Formula, Case, Theory, Remark, Result
a-In-Ga-O (cation ratio In:Ga = 1:5), "O atom (bonded to 1 In and 2 Ga; 3.16 Å from the defect) at interstitial H (charge +1; as a hydroxyl; nearest metals Ga at 2.4 Å, Ga at 2.5 Å, Ga at 2.9 Å, In at 3.0 Å and Ga at 3.1 Å)", LAK on r2SCAN geometries, such values missed their lab check; a learned potential made the glass; includes a lasting rearrangement of the glass, NQCC C_Q for ¹⁷O 4.37 MHz
amorphous 3:2:1 indium-gallium-zinc oxide, "O atom (bonded to 3 In and 1 Ga; 3.56 Å from the defect) at interstitial H (charge +1; as a hydroxyl; nearest metals Ga at 2.5 Å, In at 2.6 Å, In at 2.7 Å, In at 2.8 Å and In at 2.8 Å)", DFT (r2SCAN), such values missed their lab check; a learned potential made the glass, NQCC C_Q for ¹⁷O 3.05 MHz; quadrupolar asymmetry 0.76
amorphous 3:1:1 indium-gallium-zinc oxide, "O atom (bonded to 2 In, 1 Ga and 1 Zn at 1.86 to 2.48 Å), defect-free, quenched sample 6", r2SCAN with semicore states, such values missed their lab check; a learned potential made the glass, NQCC C_Q for ¹⁷O -3.24 MHz
a-In-Zn-O (cation ratio In:Zn = 2:1), "O atom (bonded to 1 In and 3 Zn; 2.62 Å from the defect) at an O vacancy with one H 3.8 Å away (charge -1; as H on metal; the missing O was bonded to 3 In and 1 Zn; the metals nearest to the vacant site are Zn at 1.8 Å, In at 1.8 Å, In at 2.2 Å, Zn at 2.9 Å and In at 3.2 Å)", DFT (r2SCAN), "such values missed their lab check; a learned potential made the glass; it may ionize in a larger cell; metals trap two of the electrons, and in HSE06 such forms are almost never as stable as charge +1; the sign means little, as η is near 1", NQCC C_Q for ¹⁷O 2.00 MHz; quadrupolar asymmetry 0.99
amorphous In2O3, "O atom (bonded to 3 In at 2.04 to 2.09 Å), defect-free, quenched sample 5", r2SCAN with semicore states, such values missed their lab check; a learned potential made the glass, NQCC C_Q for ¹⁷O 4.91 MHz
amorphous In-Zn oxide (In:Zn = 1:3), "O atom (bonded to 1 In and 3 Zn at 1.95 to 2.08 Å) (the higher in coupling of 2 such), defect-free, quenched sample 5", r2SCAN with semicore states, such values missed their lab check; a learned potential made the glass, NQCC C_Q for ¹⁷O 2.12 MHz
amorphous 2:3:1 indium-gallium-zinc oxide, "O atom (bonded to 1 In and 2 Ga at 1.83 to 2.06 Å), defect-free, quenched sample 3", LAK on r2SCAN geometries, such values missed their lab check; a learned potential made the glass, NQCC C_Q for ¹⁷O 4.92 MHz
a-Ga-Zn-O (cation ratio Ga:Zn = 2:1), "O atom (bonded to 2 Ga and 1 Zn; 3.07 Å from the defect) at an O vacancy holding one H (charge +1; as H on metal; the missing O was bonded to 2 Ga and 1 Zn; nearest metals Zn at 1.7 Å, Ga at 1.8 Å, Ga at 3.1 Å, Ga at 3.3 Å and Ga at 3.3 Å)", DFT (r2SCAN), such values missed their lab check; a learned potential made the glass, NQCC C_Q for ¹⁷O 4.12 MHz; quadrupolar asymmetry 0.64
a-In-Ga-O (cation ratio In:Ga = 1:2), "O atom (bonded to 1 In and 2 Ga; 2.91 Å from the defect) at an O vacancy (charge 0; the missing O was bonded to 3 Ga; nearest metals Ga at 1.6 Å, Ga at 1.7 Å, Ga at 2.3 Å, Ga at 2.9 Å and Ga at 3.1 Å)", HSE06 on r2SCAN geometries, such values missed their lab check; a learned potential made the glass, NQCC C_Q for ¹⁷O 6.13 MHz
amorphous Ga2O3, "O atom (bonded to 3 Ga; 2.68 Å from the defect) (the lower in coupling of 2 such) at an O vacancy with one H 2.5 Å away (charge -1; as H on metal; the missing O was bonded to 3 Ga; the metals nearest to the vacant site are Ga at 1.1 Å, Ga at 1.6 Å, Ga at 2.5 Å, Ga at 3.1 Å and Ga at 3.4 Å)", HSE06 on r2SCAN geometries, such values missed their lab check; a learned potential made the glass; metals trap two of the electrons, NQCC C_Q for ¹⁷O -6.29 MHz
amorphous 2:1:3 indium-gallium-zinc oxide, "O atom (bonded to 2 In and 2 Zn at 1.97 to 2.15 Å), defect-free, quenched sample 7", LAK on r2SCAN geometries, such values missed their lab check; a learned potential made the glass, NQCC C_Q for ¹⁷O 1.93 MHz
a-In-Ga-O (cation ratio In:Ga = 2:1), "O atom (bonded to 4 In; 3.80 Å from the defect) at an O vacancy (charge +2; the missing O was bonded to 2 In and 2 Ga; nearest metals Ga at 2.3 Å, Ga at 2.3 Å, In at 2.4 Å, In at 2.4 Å and In at 3.6 Å)", LAK on r2SCAN geometries, "such values missed their lab check; a learned potential made the glass; the sign means little, as η is near 1", NQCC C_Q for ¹⁷O 1.81 MHz
amorphous In-Ga-Zn oxide (In:Ga:Zn = 1:4:1), "O atom (bonded to 3 Ga; 2.84 Å from the defect) at an O vacancy (charge +2; the missing O was bonded to 3 Ga; nearest metals Ga at 2.4 Å, Ga at 2.7 Å, Ga at 2.9 Å, Ga at 3.3 Å and Ga at 3.5 Å)", DFT (r2SCAN), such values missed their lab check; a learned potential made the glass, NQCC C_Q for ¹⁷O 4.74 MHz; quadrupolar asymmetry 0.34
a-In-Zn-O (cation ratio In:Zn = 5:1), "O atom (bonded to 3 In and 1 Zn; 3.04 Å from the defect) at an O vacancy (charge 0; the missing O was bonded to 1 In and 2 Zn; nearest metals Zn at 1.6 Å, Zn at 1.6 Å, In at 1.8 Å, In at 3.1 Å and In at 3.6 Å)", LAK on r2SCAN geometries, such values missed their lab check; a learned potential made the glass, NQCC C_Q for ¹⁷O -2.47 MHz
non-crystalline InGaZnO4, "O atom (bonded to 2 In and 1 Ga; 2.96 Å from the defect) at an O vacancy with one H 4.2 Å away (charge -1; as H on metal; the missing O was bonded to 2 In, 1 Ga and 1 Zn; the metals nearest to the vacant site are In at 1.6 Å, In at 2.0 Å, Zn at 2.2 Å, Ga at 3.3 Å and Ga at 3.4 Å)", LAK on r2SCAN geometries, "such values missed their lab check; a learned potential made the glass; metals trap two of the electrons, and in HSE06 such forms are almost never as stable as charge +1", NQCC C_Q for ¹⁷O 5.66 MHz
a-In-Zn-O (cation ratio In:Zn = 1:5), "O atom (bonded to 1 In and 3 Zn; 3.39 Å from the defect) at interstitial H (charge -1; as H on metal; nearest metals Zn at 1.6 Å, Zn at 1.7 Å, Zn at 2.4 Å, Zn at 2.5 Å and In at 3.1 Å)", DFT (r2SCAN), "such values missed their lab check; a learned potential made the glass; usually not the lowest form at this charge; the sign means little, as η is near 1", NQCC C_Q for ¹⁷O 1.65 MHz; quadrupolar asymmetry 0.95
amorphous 1:1:2 indium-gallium-zinc oxide, "O atom (bonded to 1 In, 1 Ga and 1 Zn; to 2 In, 1 Ga and 1 Zn without the defect; 2.58 Å from the defect) at an O vacancy (charge +2; the missing O was bonded to 1 Ga and 3 Zn; nearest metals Zn at 2.1 Å, Zn at 2.3 Å, Ga at 2.9 Å, Zn at 2.9 Å and Zn at 3.4 Å)", LAK on r2SCAN geometries, such values missed their lab check; a learned potential made the glass, NQCC C_Q for ¹⁷O 3.29 MHz
amorphous Ga-Zn oxide (Ga:Zn = 1:5), "O atom (bonded to 3 Zn; to 4 Zn without the defect; 3.64 Å from the defect) at interstitial H (charge -1; as a hydroxyl; nearest metals Zn at 2.5 Å, Zn at 2.5 Å, Zn at 2.6 Å, Zn at 2.6 Å and Zn at 2.9 Å)", HSE06 on r2SCAN geometries, "such values missed their lab check; a learned potential made the glass; it may ionize in a larger cell; metals trap two of the electrons, and in HSE06 such forms are almost never as stable as charge +1; includes a lasting rearrangement of the glass", NQCC C_Q for ¹⁷O 3.35 MHz
amorphous 2:1:2 indium-gallium-zinc oxide, "O atom (bonded to 1 In, 1 Ga and 1 Zn; 3.49 Å from the defect) at an O vacancy (charge +2; the missing O was bonded to 3 In and 1 Zn; nearest metals Zn at 2.0 Å, In at 2.2 Å, In at 2.6 Å, Zn at 2.8 Å and In at 3.2 Å)", LAK on r2SCAN geometries, such values missed their lab check; a learned potential made the glass, NQCC C_Q for ¹⁷O 4.45 MHz
amorphous 10:1:1 indium-gallium-zinc oxide, "O atom (neighbours In at 2.13 Å (which has 5 O), In at 2.14 Å (5 O), In at 2.29 Å (5 O), In at 2.29 Å (5 O); 2.79 Å from the defect) at an O vacancy (charge +2; the missing O was bonded to 3 In and 1 Zn; nearest metals In at 2.0 Å, Zn at 2.2 Å, In at 2.2 Å, In at 2.9 Å and Zn at 3.1 Å)", HSE06 on r2SCAN geometries, such values missed their lab check; a learned potential made the glass; includes a lasting rearrangement of the glass, NQCC C_Q for ¹⁷O 2.47 MHz; quadrupolar asymmetry 0.41
amorphous 1:1:4 indium-gallium-zinc oxide, "O atom (bonded to 1 In, 1 Ga and 2 Zn at 1.87 to 2.52 Å), defect-free, quenched sample 6", LAK on r2SCAN geometries, such values missed their lab check; a learned potential made the glass, NQCC C_Q for ¹⁷O 1.30 MHz
a-In-Zn-O (cation ratio In:Zn = 1:2), "O atom (bonded to 3 In and 1 Zn; 2.49 Å from the defect) at interstitial H (charge -1; as H on metal; nearest metals Zn at 1.8 Å, In at 1.9 Å, In at 2.3 Å, Zn at 2.8 Å and Zn at 3.2 Å)", HSE06 on r2SCAN geometries, "such values missed their lab check; a learned potential made the glass; usually not the lowest form at this charge; includes a lasting rearrangement of the glass; the sign means little, as η is near 1", NQCC C_Q for ¹⁷O 1.80 MHz
amorphous 2:1:1 indium-gallium-zinc oxide, "O atom (bonded to 3 In and 1 Zn; to 2 In and 1 Zn without the defect; 3.75 Å from the defect) at an O vacancy with one H 3.1 Å away (charge -1; as H on metal; the missing O was bonded to 1 Ga and 2 Zn; the metals nearest to the vacant site are Zn at 1.6 Å, Ga at 1.6 Å, Zn at 2.2 Å, Zn at 2.6 Å and In at 3.3 Å)", LAK on r2SCAN geometries, "such values missed their lab check; a learned potential made the glass; the structure isn't a minimum in HSE06; it may ionize in a larger cell; metals trap two of the electrons, and in HSE06 such forms are almost never as stable as charge +1", NQCC C_Q for ¹⁷O -0.79 MHz
a-Ga-Zn-O (cation ratio Ga:Zn = 5:1), "O atom (bonded to 3 Ga; 3.06 Å from the defect) at an O vacancy (charge 0; the missing O was bonded to 3 Ga; nearest metals Ga at 1.5 Å, Ga at 1.7 Å, Ga at 2.4 Å, Ga at 3.1 Å and Ga at 3.4 Å)", HSE06 on r2SCAN geometries, such values missed their lab check; a learned potential made the glass, NQCC C_Q for ¹⁷O 7.11 MHz
amorphous 4:1:1 indium-gallium-zinc oxide, "O atom (bonded to 4 In; 2.68 Å from the defect) at an O vacancy holding two H (charge 0; as two H on metals; the missing O was bonded to 3 In; nearest metals In at 2.1 Å, In at 2.2 Å, In at 2.2 Å, In at 3.0 Å and In at 3.4 Å)", LAK on r2SCAN geometries, such values missed their lab check; a learned potential made the glass, NQCC C_Q for ¹⁷O 1.95 MHz
a-In-Ga-O (cation ratio In:Ga = 3:1), "O atom (bonded to 2 In and 1 Ga; to 3 In and 1 Ga without the defect; 2.76 Å from the defect) at an O vacancy (charge +2; the missing O was bonded to 2 In and 1 Ga; nearest metals Ga at 2.0 Å, In at 2.5 Å, In at 3.0 Å, In at 3.2 Å and Ga at 3.4 Å)", LAK on r2SCAN geometries, "such values missed their lab check; a learned potential made the glass; includes a lasting rearrangement of the glass; the sign means little, as η is near 1", NQCC C_Q for ¹⁷O 4.75 MHz